| Formula | Space group | Case | Method | Remark | Result |
|---|---|---|---|---|---|
| aluminum nitride | - | nearest-neighbor Sc(Al)–N(i) pair, charge -3, atom: Al with 5 N at 1.92 to 2.04 Å, 1.9 Å from the defect | PBEsol ΔSCF on r2SCAN geometries | such values missed their lab check, which had only other elements | core-level Al 2p binding-energy shift (relative to the perfect crystal) -1.82 eV |
| the reaction Rh(Me-amd)(CO)2* → Rh(CH3NC(CH3)NCH2)(CO)2* + H* on Rh(111) precovered with 11.4 Al per nm² | - | 1.57 nm² cell, Me-amd: N,N'-dimethylacetamidinate | optB88-vdW//rev-vdW-DF2 | the same calculation in rev-vdW-DF2 missed its lab check on clean surfaces' barriers; the surface itself rearranges; the layer rearranges into a higher form than its reference, and a lower one may exist; an adsorbed state may be short-lived; it may split as it lands; the layer has a lower arrangement that the search missed; the search may have missed a lower arrangement of the layer | activation barrier from the adsorbed reactant 0.87 eV |
| the reaction MoO2Cl2* → MoOCl2* + O* on Mo(321) precovered with 7.2 Cl per nm² | - | 1.11 nm² cell | harmonic transition-state theory on optB88-vdW//rev-vdW-DF2 | the same calculation in rev-vdW-DF2 missed its lab check on clean surfaces' barriers; the layer rearranges into a higher form than its reference, and a lower one may exist; may be too fast, as any rise to the separated fragments isn't counted | log10 of the forward rate constant in s⁻¹ (200 °C) 7.7; log10 of the forward rate constant in s⁻¹ (300 °C) 8.6; log10 of the forward rate constant in s⁻¹ (400 °C) 9.3; log10 of the reaction probability per collision from the gas (300 °C, if the layer doesn't block it) 0.0 |
| amorphous In-Ga mixed oxide with a molar In-to-Ga ratio of 1:1 | - | In atom (bonded to 5 O at 2.07 to 2.17 Å), defect-free, quenched sample 6 | DFT (r2SCAN) | such values missed their lab check, which had only other elements; a learned potential made the glass | quadrupole coupling C_Q of ¹¹⁵In 232 MHz; field-gradient asymmetry η 0.49 |
| one Ga atom on suspended single-layer 1H-MoSe2 with a vacancy cluster of one Mo plus three nearest-neighbour Se atoms, cut from the top face | - | where it lands from above, in a periodic sheet of 77 atoms | HSE06+rVV10 on r2SCAN+rVV10 geometries | - | highest filled level relative to the vacuum (on the atom's side) -5.48 eV; lowest empty level relative to the vacuum (on the atom's side) -4.42 eV |
| gadolinium-doped TiO2 anatase with interstitial hydrogen (1 Gd in place of Ti and 1 H_int in 16 formula units) | - | lowest arrangement found, stress-free, space group Pm, the ideal anatase cell's axes a ≤ b | r2SCAN+rVV10 | this method missed its lab check; functionals disagree on whether it's polar | soft-mode frequency along a 247 cm-1; soft-mode frequency along b 250 cm-1; soft-mode frequency along c 279 cm-1; soft-mode share of the ionic permittivity along a 0.54; soft-mode share of the ionic permittivity along b 0.32; soft-mode share of the ionic permittivity along c 0.15 |
| the aqueous oxidation of the Ge-Sn bond of GeF3-SnH3 (a cluster model of GeSn) by HO2⁻ | - | 3 further explicit waters, etchant at 1 mol/L, multistep oxidation | ωB97M-V/SMD//B3LYP-D4 | this method missed its lab check; no saddle was found, so a constrained structure stands in for it | electronic energy of the first transition state relative to the separated reactants (Ge-O forms) 5.0 kJ/mol; electronic energy of the second transition state relative to the separated reactants (Ge-O forms) -40.6 kJ/mol |
| silicon | - | nearest-neighbor Au(Si)–Ga(Si) pair, charge 0, spin 1, about C3v symmetry, nucleus: Si with 4 Si at 2.34 to 2.36 Å, 3.91 Å from the atom with the most spin, mean of 6 alike | PBEsol on HSE06 geometries | the ground state is unsure; the isotropic part lacks core polarization | isotropic ²⁹Si hyperfine coupling a -4.26 MHz; axial ²⁹Si hyperfine coupling b (A∥ = a + 2b) -1.75 MHz |
| amorphous In-Zn oxide (In:Zn = 1:3) | - | Zn atom (neighbours O at 1.88, 1.93 and 1.94 Å; nearest metal Zn at 3.01 Å; 2.13 Å from the defect) at an O vacancy (charge +2; the missing O was bonded to 4 Zn; nearest metals Zn at 1.8 Å, Zn at 1.9 Å, Zn at 2.0 Å, Zn at 2.1 Å and Zn at 3.0 Å) | HSE06 on r2SCAN geometries | such values missed their lab check; a learned potential made the glass | quadrupole coupling C_Q of ⁶⁷Zn 51.0 MHz; field-gradient asymmetry η 0.38 |
| reaction MoBr4* + SiI3* → MoBr3* + SiBrI3* on Mo/Si-terminated tetragonal MoSi2(110) | - | - | RPBE//rev-vdW-DF2 | this method puts whole depositions too far uphill | reaction energy (each species adsorbed separately) 0.90 eV |
| Al3O3N in the amorphous state | - | one N2 molecule, at one cell's bottleneck, in a ring of 5 Al, 1 N and 4 O atoms, centred 0.92 Å from the nearest atom of the undisturbed glass, closest contact N to O 2.19 Å, at the transition state | r2SCAN+rVV10 | a learned potential made the glass; bonds of the glass change; for the intact gas, which may also react with the glass; the gas is partly an ion, which semilocal DFT favours; one of the path's saddles is unconfirmed, so the barrier may be too low | Bader charge of the molecule -0.32 e; bond length in the molecule 1.132 Å; largest displacement of an atom of the glass 1.93 Å; strain energy of the glass 1.66 eV; strain energy that stays once the gas is removed 0.59 eV |
| the aqueous cleavage of the Ge-O bond of Ge(OH)3-OSiH3 (a cluster model of SiGe's oxide) by oxalic acid | - | 3 further explicit waters, etchant at 1 mol/L, associative path | r2SCAN-D4/SMD//B3LYP-D4 | this method missed its lab check | Gibbs energy of the reactant complex relative to the separated reactants (25 °C) 21.4 kJ/mol; Gibbs energy of the first transition state relative to the separated reactants (Ge-O forms, 25 °C) 36.9 kJ/mol; Gibbs energy of the first intermediate relative to the separated reactants (adduct, 25 °C) 29.6 kJ/mol; Gibbs energy of the second transition state relative to the separated reactants (H transfer, 25 °C) 28.2 kJ/mol; Gibbs energy of the second intermediate relative to the separated reactants (adduct, 25 °C) 10.7 kJ/mol; Gibbs energy of the third transition state relative to the separated reactants (Ge-O forms and 3 H transfers, 25 °C) 37.8 kJ/mol |
| amorphous Ga-Zn mixed oxide with a molar Ga-to-Zn ratio of 1:1 | - | Ga atom (bonded to 4 O at 1.79 to 1.87 Å), defect-free, quenched sample 5 | HSE06 on r2SCAN geometries | such values missed their lab check; a learned potential made the glass | quadrupole coupling C_Q of ⁷¹Ga -20.5 MHz |
| (100)-oriented Si0.5Ge0.5 with a bare surface (tilted dimers, p(2×2) superstructure) | - | C atom (bonded to 2 F and C, and to Si of the surface) of intact adsorbed hexafluorobutadiene, coverage 0.82 per nm² | PBEsol ΔSCF on r2SCAN+rVV10 geometries | not checked against measurements; one random arrangement of the alloy | core-level C 1s binding-energy shift (relative to C bonded to 2 F and C in gaseous C4F6) -2.55 eV |
| amorphous Si2N2O surface with 1.7 NH2/nm², 3.4 OH/nm² and 3.4 NH/nm² | - | etch step (*NH)(*O)Si(OH)2 + H2O(g) → (*NH)Si(OH)3 + *OH (H2O breaking the Si-O back bond; once the site has reacted with 1 H2O), at the Si that starts bonded to O at 1.62, O at 1.63, O at 1.66 and N at 1.71 Å, whose 1.66 Å bond breaks, 1.18 nm² cell | rev-vdW-DF2//r2SCAN+rVV10 | not checked against measurements; one patch of a glass that a learned potential made; one site of one small amorphous model; the surface is metastable, as it has a lower form | adsorption energy before reaction (negative if bound) -0.73 eV; reaction energy (from the separated reactants to the product, at the best site found) -0.22 eV |
| indium gallium zinc oxide | R3m, No. 160 | point defect Ir(In), ordered model, neutral, 1e20 defects/cm³, averaged over directions | r2SCAN + T-matrix and Boltzmann transport | this method missed its lab check; the real, disordered material conducts heat much less well | lattice thermal conductivity at 200 K 38.7 W/(m K); lattice thermal conductivity at 400 K 16.1 W/(m K); lattice thermal conductivity at 600 K 10.1 W/(m K) |